We ran PBEsol on HSE06 geometries on a magnesium–vacancy defect pair (Mg$_{\mathrm{Ti}}$–Vac$_{\mathrm{O}}$) in rutile titanium dioxide (charge +1, spin 1/2, about C1 symmetry, nucleus: Mg with 5 O at 1.95 to 2.02 Å, part of the defect, 2.0 Å from the atom with the most spin) (remark: this charge is never the stable one) and found that its ²⁵Mg quadrupolar coupling constant C$_{Q}$ is 11.2 MHz and its Voronoi atomic spin population ρ is -0.003 electrons.